First-principles data

| compound | case | theory | remark | upper limit of the stable charge-state range [e] | lowest stable defect charge state [e] |
|---|---|---|---|---|---|
| zinc(II) selenide | germanium replacing zinc | DD-RSH-CAM | a further charge may be stable | 2 | 0.00 |